* (010) Mg5Ca3F16 surface [No. 13]: r2SCAN+rVV10 surface energy 0.9 J/m²
* (10-13) Re5WSc3 surface [No. 193]: r2SCAN surface energy 2.9 J/m²